ScNi2Si [P63/mmc] / SCAN / D(E) averaged from about 0.2 eV below to about 0.2 eV above E_F: 0.474 states/eV per atom